First-principles data

We ran r²SCAN linear response, mean field on the sodium nickel fluoride Na2NiF5 in No. 71 (transition: Néel) and found that its molecular-field Néel point from a linear-response calculation is 430 K.
We ran HSEsol on Tl3BrF2 in No. 63 and found that its net magnetic moment μ is 0.0 μB/atom.